compound; space group; case; functional; remark; result
SiCl2 adsorbed on α-cristobalite SiO2(101) with 2.4 × 10¹⁴ OSiMe3 and 2.4 × 10¹⁴ OH per cm²; -; not dissociated, surface concentration 0.61E14 cm-2; RPBE-D3//r²SCAN+rVV10; "not checked against measurements; distant slab atoms move, so it may depend on the cell's size; one of several forms of this termination; at best metastable, as a reacted form is lower in r2SCAN+rVV10"; adsorption energy (negative if bound) -0.52 eV
amorphous Ta2O5 surface with an OH density of 4.7 nm⁻²; -; "reaction O-H* + HfCl4 → O-HfCl3* + HCl at a full inhibitor layer of acetylacetone (enol) (bound by Hacac + OH* → C5H7O2* + H2O; 3.1 per nm²), less one molecule per cell,, 1.27 nm² slab cell, gas phase at 10 Pa"; transition-state theory on ωB97M-V//r²SCAN+rVV10; "not checked against measurements; from a constrained structure, not a true saddle; one patch of a glass that a learned potential made; the slab has a lower form; with estimated vibrations"; "Arrhenius activation energy of the reaction from the adsorbed state (250 °C) 0.95 eV; log10 of the rate constant of the reaction from the adsorbed state in s⁻¹ (250 °C) 3.9; log10 of the reverse rate constant in s⁻¹ (250 °C) 11.5; log10 of the reaction probability per collision (250 °C) 0.0"
Au_S defect in a free-standing 1T-HfS2 monolayer; -; -; r²SCAN+rVV10; "depends on the cell's size; not checked against measurements"; formation energy when neutral (from fcc Au and α-S) 3.07 eV
O adatom defect on a suspended 1T-PtSe2 monolayer; -; -; HSE06; such sites, shapes and spins missed their lab check; "net spin moment (charge 0) 0.0 μB; distance from the O atom to its nearest neighbour, Se (charge 0) 1.71 Å; height of the O atom above the sheet's outer atomic plane (charge 0) 0.46 Å; Bader charge of the O atom (charge 0) -1.00 e"
beta-Si3N4; -; (O_{i} + C_{N}) complex, charge +1, on the N site with 3 Si at 1.73 Å, atom: C with 1 O at 1.24 Å and 2 Si at 1.85 to 1.87 Å, part of the defect; r2SCAN; -; Bader charge of C (ground state) -0.30 e
gas-phase reaction Hf(MeCp)Me3 → Hf(MeCp)Me2 + Me; -; -; ωB97M(2)//PBE0-D3(BJ); not checked against measurements; bond dissociation enthalpy at 298 K 332.8 kJ/mol
bare a-InGaZnO4; -; "Si atom (in C2H8NSi; bonded to 2 H and N, and to O of the surface) of reacted SiH3(NMe2) (split into C2H8NSi (on O and Zn) and H (on Ga)), areal coverage of 0.86 per square nanometer"; r²SCAN ΔSCF on r²SCAN+rVV10 geometries; "not checked against measurements; one small patch, and a learned potential made the glass; other products may be lower"; "core-level Si 2p3/2 binding-energy shift (relative to Si bonded to 3 H and N in gaseous SiH3(NMe2)) 0.80 eV; initial-state part of the Si 2p3/2 shift (relative to Si bonded to 3 H and N in gaseous SiH3(NMe2)) 1.87 eV; final-state (screening) part of the Si 2p3/2 shift (relative to Si bonded to 3 H and N in gaseous SiH3(NMe2)) -1.07 eV"
electron-attachment-induced cleavage of vapor-phase Zn(SiCl3)Cl into neutral Zn(SiCl3) and the atomic chlorine anion; -; -; PBE0-D3(BJ)//ωB97X-D3(BJ); not checked against measurements; thermochemical threshold energy at 0 K 0.87 eV
aqueous conversion of [ScF2(H2O)4]⁺ (octahedral, singlet) to [ScF2(H2O)5]⁺ (pentagonal bipyramidal, singlet); -; liquid water as the balancing species; LC-ωPBE-D3(BJ)/SMD//B3LYP-D4 with no outer waters; not checked against measurements; standard Gibbs energy change at 25 °C 26.1 kJ/mol
isolated system of one neutral chlorine atom and one neutral rhenium atom; -; head-on approach along the lowest potential curve found, at the stated c.m. energy; scalar-relativistic ωB97M-V; "not checked against measurements; lacks spin-orbit coupling, which matters here"; "distance of closest approach (at 1 eV) 1.740 Å; distance of closest approach (at 3 eV) 1.673 Å; distance of closest approach (at 10 eV) 1.528 Å; distance of closest approach (at 30 eV) 1.322 Å; distance of closest approach (at 100 eV) 1.062 Å"
dissociation of adsorbed SiN into adsorbed N and Si on Al/Rh-terminated RhAl(110); -; -; rev-vdW-DF2; not checked against measurements; reaction energy (each species adsorbed separately) 0.53 eV
wurtzite AlN; P63mc; Os on Al's site, in its lowest form at each charge; HSE06; not checked against measurements; "transition level above the valence band top at a hydrostatic volume change of -1.5% (+1/0) 3.211 eV; transition level above the valence band top at a hydrostatic volume change of +1.5% (+1/0) 3.179 eV; transition level above the valence band top at -2% biaxial strain in the (001) plane (+1/0) 3.458 eV; transition level above the valence band top at +2% biaxial strain in the (001) plane (+1/0) 2.921 eV; transition level above the valence band top at -1% strain under uniaxial stress along [100] in the most favourable orientation (+1/0) 3.208 eV; transition level above the valence band top at +1% strain under uniaxial stress along [100] in the most favourable orientation (+1/0) 3.120 eV"
hcp Ru(0001) / one sheet of h-BN / hcp Ru(0001) junction; -; bottom to top, 13:16:13 surface-cell match, max strain 1.4%, close-packed rows of each layer rotated 14° then 14° from the layer below, zigzag rows for the sheet; r²SCAN+rVV10; "the same calculation in r2SCAN missed its lab check; an idealized interface; a layer is distorted or partly rebuilt"; work of adhesion (between the h-BN and the upper Ru) 1.02 J/m²
Al; Fm-3m; (111) cleavage with Re replacing Al atoms at the fracture plane, Γ_Re = 3.63 nm⁻² (1 per 4 primitive 2D cells), cell charge q = 0, cleaved between atomic planes spaced by 2.30 Å; r2SCAN; not checked against measurements; relaxed work of separation (both faces together) 2.26 J/m²
gas-phase reaction Al(CH3CH(CH2)CH3)2F → Al(CH3CH(CH2)CH3)(CH3)F + CH3CHCH2; -; -; CCSD(T)//PBE0-D3(BJ); not checked against measurements; reaction enthalpy at 298 K 75.4 kJ/mol
the reaction CCN* → CN* + C* on Ni-terminated δ-Ni2Si(100) (axes b < a < c); -; -; optB88-vdW//rev-vdW-DF2; not checked against measurements; reaction energy (each species adsorbed separately) -0.15 eV
CH3C(CH2)(CH3)N on Mo(111); -; -; RPBE//rev-vdW-DF2; the same calculation in rev-vdW-DF2 missed its lab check; formation energy (against CH4(g), NH3(g) and H2(g)) 3.91 eV
H_i defect in amorphous In-Ga-Zn oxide, cation ratio In:Ga:Zn = 1:2:1; -; average of all samples; r2SCAN; "a learned potential made the glass; the activation energy is too high, to judge by measurements"; long-range migration barrier from the deepest site (charge +1) 1.39 eV
appearance of O⁺ from gaseous ReO(NH2) under electron impact (co-products: Re(NH2) + 2 e⁻); -; -; CCSD(T)//ωB97X-D3(BJ); "not checked against measurements; some of this molecule's thresholds have a large triples correction"; thermochemical threshold energy at 0 K 20.26 eV
Rh(acac)(CO)2 adsorbed on Si-terminated MnP-type RhSi(011) (axes b < a < c); -; acac: acetylacetonate; optB88-vdW//rev-vdW-DF2; the same calculation in rev-vdW-DF2 missed its lab check on binding energies; "harmonic free energy of adsorption at 10 Pa (200 °C) -1.51 eV; harmonic free energy of adsorption at 10 Pa (300 °C) -1.21 eV; harmonic free energy of adsorption at 10 Pa (400 °C) -0.92 eV"
amorphous hydrogenated silicon carbide (a-SiC:H) containing 42 at.% hydrogen (Si40C44H60 model); -; one Kr atom, one amorphous cell, at the diffusion path's bottleneck, nearest atom 1.64 Å from its center in the gas-free matrix, minimum penetrant–matrix distance Kr–H 2.08 Å; r²SCAN on r²SCAN+rVV10 geometries; "not checked against measurements; the glass is a bond-switching model"; "barrier to permeation (highest point of the easiest path through the glass, relative to the free gas) 2.23 eV; barrier to diffusion (highest point of the easiest path through the glass, relative to the lowest site) 1.72 eV"
sapphire (Al2O3); -; V_{Al} center, charge-state-specific ground-state geometry; HSE06; "the supercell may bias an open shell's anisotropy; not checked against measurements"; "slope of the formation energy with tensile biaxial strain in the (001) plane (charge -1, Fermi level at the valence band top) -155 meV/%; slope of the formation energy with tensile strain under uniaxial stress along [100] (charge -1, Fermi level at the valence band top, minimum over orientations) -68 meV/%; slope of the formation energy with tensile strain under uniaxial stress along [100] (charge -1, Fermi level at the valence band top, maximum over orientations) -40 meV/%"
gas-phase reaction GaH2(NEtMe) → GaH3 + MeN=CHMe; -; -; r²SCAN-D4//PBE0-D3(BJ); "not checked against measurements; the saddle lies below the separated products"; activation enthalpy at 298 K (one step) 128.1 kJ/mol
single Mg atom on free-standing pristine h-BN monolayer; -; transition state for permeation through the layer; r²SCAN+rVV10; -; "distance from the sheet's mid-plane 0.16 Å; Bader charge of Mg 1.69 e; Hirshfeld moment of Mg 0.00 μB; net spin moment 0 μB; shortest Mg-N distance 1.83 Å; deformation energy of the sheet 12.35 eV"